At the LAK on r2SCAN+rVV10 geometries level, V-substituted 2H-MoTe2 (P63/mmc, 3.12% of Mo replaced, N_V = 4.1×10²⁰ cm⁻³) (neutral dopants periodically arranged in the layered bulk, cell fixed to the undoped r2SCAN+rVV10 one, spin-orbit interaction omitted) (remark: not checked against measurements) shows a fraction of the conduction band edge state on vanadium of 2.1 % and a conduction band edge spin splitting (minority minus majority) of 0.006 eV.